{"compound": "InAlZn2", "space_group": "P4/mmm", "system": "on the lattice of InAlSn2", "method": "LDA", "electronic DOS in a window of about ±0.2 eV centered on the Fermi energy [states/eV per atom]": 0.447, "mean carrier speed at the Fermi energy [10⁵ m/s]": 10.56}
{"compound": "hexagonal SnGe", "space_group": "P6̄m2", "system": "-3% axial strain along [0001] at fixed cross-section", "method": "GGA-PBEsol", "electronic DOS in a window of about ±0.2 eV centered on the Fermi energy [states/eV per atom]": 0.055, "strain-induced change in total energy [meV/atom]": 10.59, "σ (uniaxial, tension positive) [GPa]": -3.883}
{"compound": "tetragonal AgCu₂Mo", "space_group": "P4/mmm", "system": "in the unit cell of MoPt₂Ag", "method": "GGA-PBEsol", "electronic DOS in a window of about ±0.2 eV centered on the Fermi energy [states/eV per atom]": 0.637, "mean carrier speed at the Fermi energy [10⁵ m/s]": 4.243, "Drude plasma energy ħω_p averaged over directions [eV]": 5.358, "unscreened plasma energy in the basal plane [eV]": 6.040, "orientation-averaged ρλ product [10⁻¹⁶ Ω m²]": 10.16, "basal-plane resistivity scaling figure of merit (ρ0λ) [10⁻¹⁶ Ω m²]": 8.205}
{"compound": "CuZn2WAs4", "space_group": "I-42m", "method": "HISS", "electronic DOS in a window of about ±0.2 eV centered on the Fermi energy [states/eV per atom]": 0.404}
{"compound": "MoSi2-type PdTi₂", "system": "-2.25% axial strain along [100] at fixed cross-section", "method": "r2SCAN+SOC", "electronic DOS in a window of about ±0.2 eV centered on the Fermi energy [states/eV per atom]": 0.588, "mean carrier speed at the Fermi energy [10⁵ m/s]": 4.390, "strain-induced change in total energy [meV/atom]": 6.452, "σ (uniaxial, tension positive) [GPa]": -5.853}
{"compound": "InGeTe2", "space_group": "R-3m", "system": "-1% uniaxial strain along [1-100]", "method": "r²SCAN", "electronic DOS in a window of about ±0.2 eV centered on the Fermi energy [states/eV per atom]": 0.381, "mean carrier speed at the Fermi energy [10⁵ m/s]": 7.672, "strain-induced change in total energy [meV/atom]": 0.439, "σ (uniaxial, tension positive) [GPa]": -0.534}
{"compound": "tetragonal As₂O₂Se", "space_group": "I4/mmm", "method": "BEEF-vdW", "electronic DOS in a window of about ±0.2 eV centered on the Fermi energy [states/eV per atom]": 0.068}
{"compound": "rhombohedral Cu₃Rh₂", "space_group": "R3̄m", "system": "biaxially strained by +1.5% in the (0001) plane", "method": "r²SCAN", "electronic DOS in a window of about ±0.2 eV centered on the Fermi energy [states/eV per atom]": 0.882, "strain-induced change in total energy [meV/atom]": 6.767, "half-trace of the in-plane stress tensor (compression negative) [GPa]": 5.362}
{"compound": "orthorhombic PtNiMoTa", "space_group": "Pmmm", "method": "MN12-SX", "electronic DOS in a window of about ±0.2 eV centered on the Fermi energy [states/eV per atom]": 0.396, "mean carrier speed at the Fermi energy [10⁵ m/s]": 7.003}
{"compound": "tetragonal GaAgZn₂Sr", "space_group": "I4mm", "method": "r2SCAN+SOC", "electronic DOS in a window of about ±0.2 eV centered on the Fermi energy [states/eV per atom]": 0.452}
{"compound": "rock-salt TaC", "space_group": "Fm-3m", "system": "+1.5% uniaxial strain along [111]", "method": "r²SCAN", "electronic DOS in a window of about ±0.2 eV centered on the Fermi energy [states/eV per atom]": 0.302, "mean carrier speed at the Fermi energy [10⁵ m/s]": 9.872, "strain-induced change in total energy [meV/atom]": 3.417, "σ (uniaxial, tension positive) [GPa]": 6.725}
{"compound": "tetragonal PdIr₃Y₄", "space_group": "P4/mmm", "method": "r2SCAN+SOC", "electronic DOS in a window of about ±0.2 eV centered on the Fermi energy [states/eV per atom]": 0.486}
{"compound": "AlTe", "space_group": "Fm-3m", "method": "r²SCAN", "electronic DOS in a window of about ±0.2 eV centered on the Fermi energy [states/eV per atom]": 0.434, "mean carrier speed at the Fermi energy [10⁵ m/s]": 9.912}
{"compound": "tetragonal GaPd₆Y", "space_group": "P4/mmm", "method": "optB88-vdW", "electronic DOS in a window of about ±0.2 eV centered on the Fermi energy [states/eV per atom]": 0.662}
{"compound": "orthorhombic NbHf₂TiC₄", "space_group": "Pmm2", "system": "in the unit cell of TiTa₂NbC₄", "method": "HISS", "electronic DOS in a window of about ±0.2 eV centered on the Fermi energy [states/eV per atom]": 0.145}
{"compound": "tetragonal RhSrGe₂Si", "space_group": "I4mm", "method": "GGA-PBEsol", "electronic DOS in a window of about ±0.2 eV centered on the Fermi energy [states/eV per atom]": 0.352, "G_VRH [GPa]": 45.76, "polycrystalline Young's modulus (Hill) [GPa]": 118.3, "elastic stiffness coefficient c11 [GPa]": 150.8, "elastic stiffness coefficient c12 [GPa]": 58.53, "elastic stiffness coefficient c13 [GPa]": 69.19}
{"compound": "CsCl-type AlRh", "method": "LDA", "electronic DOS in a window of about ±0.2 eV centered on the Fermi energy [states/eV per atom]": 0.284, "mean carrier speed at the Fermi energy [10⁵ m/s]": 5.551, "Drude plasma energy ħω_p averaged over directions [eV]": 5.020, "orientation-averaged ρλ product [10⁻¹⁶ Ω m²]": 16.58}
{"compound": "Hf2V3Ni", "space_group": "R-3m", "method": "r2SCAN+rVV10", "electronic DOS in a window of about ±0.2 eV centered on the Fermi energy [states/eV per atom]": 0.866}
{"compound": "monoclinic ZrHfCa₂SbP₃", "space_group": "Pm", "system": "biaxially strained by +0.5% in the (001) plane", "method": "r2SCAN+SOC", "electronic DOS in a window of about ±0.2 eV centered on the Fermi energy [states/eV per atom]": 0.138}
{"compound": "orthorhombic AlHf₂Si₂", "space_group": "Immm", "system": "+1.6% (010) biaxial strain, out-of-plane dimension fixed", "method": "GGA-PBEsol", "electronic DOS in a window of about ±0.2 eV centered on the Fermi energy [states/eV per atom]": 0.419, "strain-induced change in total energy [meV/atom]": 9.195, "half-trace of the in-plane stress tensor (compression negative) [GPa]": 5.384}
{"compound": "orthorhombic PdNb", "space_group": "Pmma", "method": "GGA-PBEsol", "electronic DOS in a window of about ±0.2 eV centered on the Fermi energy [states/eV per atom]": 0.932, "mean carrier speed at the Fermi energy [10⁵ m/s]": 3.778, "G_VRH [GPa]": 69.39, "polycrystalline Young's modulus (Hill) [GPa]": 187.8, "Hill-averaged Poisson ratio": 0.353, "longitudinal acoustic velocity (polycrystalline average) [km s⁻¹]": 5.399}
{"compound": "tetragonal Ag₅Ti", "space_group": "P4/mmm", "system": "in the unit cell of HfAg₅", "method": "LDA", "electronic DOS in a window of about ±0.2 eV centered on the Fermi energy [states/eV per atom]": 0.717, "highest spin magnetic moment among all atomic sites [μ_B]": 0.000}
{"compound": "Ti2NbV2Fe", "space_group": "C2/m", "system": "-4.5% biaxial strain in the (100) plane", "method": "HSE12s", "electronic DOS in a window of about ±0.2 eV centered on the Fermi energy [states/eV per atom]": 0.514, "strain-induced change in total energy [meV/atom]": 62.14, "half-trace of the in-plane stress tensor (compression negative) [GPa]": -15.73}
{"compound": "monoclinic SnMn₂Se₄", "space_group": "P2/m", "method": "GGA-PBEsol", "remark": "doubtful: it relaxed to a cell whose proportions differ from the given one's by over 8%", "electronic DOS in a window of about ±0.2 eV centered on the Fermi energy [states/eV per atom]": 0.254, "G_VRH [GPa]": 31.12, "polycrystalline Young's modulus (Hill) [GPa]": 77.17, "highest spin magnetic moment among all atomic sites [μ_B]": 4.104, "Hill-averaged Poisson ratio": 0.240, "longitudinal acoustic velocity (polycrystalline average) [km s⁻¹]": 3.881}
{"compound": "A15 IrNb₃", "system": "biaxially strained by -0.5% in the (001) plane", "method": "HSE", "electronic DOS in a window of about ±0.2 eV centered on the Fermi energy [states/eV per atom]": 0.403, "strain-induced change in total energy [meV/atom]": 1.450, "half-trace of the in-plane stress tensor (compression negative) [GPa]": -2.740}
{"compound": "tetragonal Ga₂Ni₂La", "space_group": "I4/mmm", "method": "WC", "electronic DOS in a window of about ±0.2 eV centered on the Fermi energy [states/eV per atom]": 0.860}
{"compound": "rock-salt ScSe", "space_group": "Fm-3m", "system": "+1.5% biaxial strain in the (110) plane, other dimensions held", "method": "LDA", "electronic DOS in a window of about ±0.2 eV centered on the Fermi energy [states/eV per atom]": 0.587, "mean carrier speed at the Fermi energy [10⁵ m/s]": 6.696, "strain-induced change in total energy [meV/atom]": 6.038, "half-trace of the in-plane stress tensor (compression negative) [GPa]": 3.221}
{"compound": "rhombohedral Y₂B", "space_group": "R3̄m", "method": "GGA-PBEsol", "electronic DOS in a window of about ±0.2 eV centered on the Fermi energy [states/eV per atom]": 1.764, "mean carrier speed at the Fermi energy [10⁵ m/s]": 1.792}
{"compound": "tetragonal Co₂RuW", "space_group": "P4/mmm", "method": "GGA-PBEsol", "electronic DOS in a window of about ±0.2 eV centered on the Fermi energy [states/eV per atom]": 0.824, "mean carrier speed at the Fermi energy [10⁵ m/s]": 3.137, "G_VRH [GPa]": 176.1, "polycrystalline Young's modulus (Hill) [GPa]": 445.7, "elastic stiffness coefficient c11 [GPa]": 479.4, "elastic stiffness coefficient c12 [GPa]": 273.9}
{"compound": "tetragonal AlCu₂Nb₃", "space_group": "P4/mmm", "method": "r2SCAN-L", "electronic DOS in a window of about ±0.2 eV centered on the Fermi energy [states/eV per atom]": 0.669}
{"compound": "trigonal Fe₅Ge", "space_group": "P3̄m1", "method": "LDA", "electronic DOS in a window of about ±0.2 eV centered on the Fermi energy [states/eV per atom]": 0.971, "spin polarization around the Fermi energy [%]": -3.94, "highest spin magnetic moment among all atomic sites [μ_B]": 2.256}
{"compound": "cubic CoMn₂Ge", "space_group": "F4̄3m", "system": "-1.5% uniaxial deformation along [001]", "method": "PBEsol+SOC", "remark": "doubtful", "electronic DOS in a window of about ±0.2 eV centered on the Fermi energy [states/eV per atom]": 1.068, "highest spin magnetic moment among all atomic sites [μ_B]": 3.127, "magnitude of the largest atomic orbital magnetic moment [μ_B]": 0.055}